DFT results

Crystal & Space group & Case & Theory & Remark & Result \\
\hline
Ca2TiSnO6 & P4/mmm, No. 123 & at a pressure of 3 GPa & DFT-PBEsol & doubtful & hole mass (harmonic mean over directions) 1.139 m_e \\
Os2B3C & Pmn21, No. 31 & at a pressure of 12 GPa & MACE-MPA-0 (machine-learned potential) & - & volume 8.6 Å³ per atom \\
AgZnFeF6 & P321, No. 150 & - & PBE+U & - & formation energy -2.29 eV per atom \\
MnNiP2S6 & C2, No. 5 & - & TASK & doubtful & electron effective mass 2.06 electron masses \\
Li3Al2Bi2 & C2/m, No. 12 & at the lattice parameters of Li3Al2Sb2 & DFT-PBEsol & - & mean distance to the nearest neighbour 2.690 Å; mean distance from the Bi site to its 8 nearest neighbours 2.892 Å \\
WHfS4 & P-6m2 & +1.6% biaxial strain in the (0001) plane & DFT-HSE06 & doubtful: the step to a band edge, which was taken from another method's bands, may not hold here & calculated band gap 0.00 eV \\
ordered Hf0.5Ti0.5Si2 & Amm2, No. 38 & - & DFT-PBE & - & longest distance from Hf to its first shell of neighbours 3.005 Å \\
ordered MoS0.5Se1.5 & - & freestanding sheet & GFN1-xTB (tight binding) & - & lowest optical phonon at the zone centre (negative if imaginary) 92.16 cm⁻¹ \\